We ran r²SCAN+rVV10 on the (001) surface of Y2CdS4 (space group I-4m2) and found that its surface energy per unit area is 0.75 J m⁻². When the (001) La2FeTiAsN3 surface (space group P4/nmm, #129) is calculated with DFT-r2SCAN, the surface energy per unit area is 1.13 J m⁻². When the (10-12) surface of Li2VMo3N6 (space group P6322) is calculated with DFT-r2SCAN, the surface energy per unit area is 2.64 J m⁻². We ran r²SCAN+U on the (103) SrYCuFeO5 surface (space group P4mm, #99) (remark: may be polar) and found that its surface energy per unit area is 1.15 J m⁻². When the (110) surface of NbP (space group I41md) is calculated with DFT-r2SCAN, the surface energy per unit area is 2.30 J m⁻². We ran DFT-r2SCAN on the (310) lithium metathiogermanate surface (space group Cmc21, #36) and found that its surface energy per unit area is 0.41 J m⁻². We ran DFT-PBEsol on the (100) Zr8CoPd6Au2Pb8 surface (space group P-42m, #111) and found that its surface energy per unit area is 1.38 J m⁻². When the (40-1) monoclinic arsenic tritelluride surface is calculated with DFT-r2SCAN, the surface energy per unit area is 0.11 J m⁻². We ran r²SCAN+rVV10 on the (11-23) HgReCl6 surface (space group R-3, #148) and found that its surface energy per unit area is 0.32 J m⁻². We ran DFT-r2SCAN on the (103) surface of LiCu2NbS4 (space group I-4) and found that its surface energy per unit area is 0.38 J m⁻². When the (103) surface of Be4As2S (space group I-4m2) is calculated with r²SCAN+rVV10, the surface energy per unit area is 0.81 J m⁻². When the (01-1) surface of Cs8CrO5(N3)3F (space group P1) (no spin) is calculated with r²SCAN+rVV10 (remark: may be polar), the surface energy per unit area is 0.27 J m⁻². We ran r²SCAN+rVV10 on the (10-10) AgCdTeI surface (space group P3m1, #156) (remark: perhaps lowered by a distortion) and found that its surface energy per unit area is 0.34 J m⁻². When the (01-13) TiV2N3 surface (space group P-3m1, #164) is calculated with DFT-r2SCAN, the surface energy per unit area is 1.78 J m⁻². We ran DFT-r2SCAN on the (111) Mg3Co2Ru surface (space group Fd-3m, #227) and found that its surface energy per unit area is 1.23 J m⁻². When the (110) surface of TeO3 (space group Im-3) is calculated with DFT-r2SCAN, the surface energy per unit area is 1.19 J m⁻².